Simulation summary

* C54-TiSi2(131), Si/Ti termination, with O in a subsurface interstitial site, axes a < b < c, 1.4 O atoms/nm², most stable site up to 2.15 Å deep: rev-vdW-DF2 (remark: run without spin, though it may be magnetic) lowest of the three O normal-mode frequencies in a rigid host 248 cm-1, middle of three vibrational eigenfrequencies with only the O atom free to move 321 cm-1, highest of the three vibrational frequencies of O (host atoms fixed) 626 cm-1